Simulation summary

formula & space group & case & method & result & experiment \\
\hline
rutile HfO$_2$ & - & - & BLYP & second-order elastic constant C$_{33}$ 432.9 GPa; second-order elastic constant C$_{44}$ 98.01 GPa; Poisson's ratio (Hill) 0.286 & HfO2 (phase not stated): Poisson's ratio = 0.25 (bulk value) \\
LaN (lanthanum nitride) & P6$_3$mc & lattice fixed to that of AcN & DFT (PBEsol) & second-order elastic constant C$_{33}$ 64.73 GPa; second-order elastic constant C$_{44}$ 37.17 GPa; Poisson's ratio (Hill) 0.309; aggregate compressional wave velocity V$_P$ 4.100 km s⁻¹; transverse sound velocity v$_t$ of the polycrystalline aggregate 2.157 km s⁻¹; θ$_D$^el 248.1 K & unstrained LaN (B1, Fm-3m): Debye temperature = 300 K (calorimetric, computed per mole of metal atoms only, low-temperature specific heat) \\
HfSe$_2$ (hafnium selenide) & P-3m1 & lattice fixed to that of HfS$_2$ & PBE+D3(BJ) & second-order elastic constant C$_{33}$ 126.9 GPa; second-order elastic constant C$_{44}$ 36.34 GPa & - \\
ordered CdS$_{0.5}$Se$_{0.5}$ & R3m & - & DFT (PBEsol) & second-order elastic constant C$_{33}$ 89.90 GPa; second-order elastic constant C$_{44}$ 13.96 GPa; Poisson's ratio (Hill) 0.368; aggregate compressional wave velocity V$_P$ 3.866 km s⁻¹; transverse sound velocity v$_t$ of the polycrystalline aggregate 1.765 km s⁻¹; θ$_D$^el 198.8 K & - \\